DFT results

Q: What does DFT-r2SCAN give for ZrTa2Tc3 [P-3m1]?
A: The formation energy is -0.52 eV atom⁻¹.

Task: estimate the DFT-r2SCAN result for the K-Ga compound KGa$_4$ [I4/mmm].
Answer: formation energy -0.19 eV atom⁻¹

Q: What does r²SCAN+rVV10 give for the bismuth oxide Bi$_4$O$_7$ [P2$_1$2$_1$2$_1$] (spin-unpolarized)?
A: The formation energy is -1.25 eV atom⁻¹.

Q: What does r²SCAN+rVV10 give for CaTl5PbH [P4/nmm]?
A: The formation energy is -0.19 eV atom⁻¹.